We ran DFT-r2SCAN on YAgSn (#186) (+1.2% biaxial strain in the (0001) plane) and found that its volume per atom is 24 Å³ per atom.
We ran DFT-HSE06 on Ca5Ir3S12 (#189) (+1.6% uniaxial strain along [1-100]) and found that its calculated energy gap is 0.0 eV.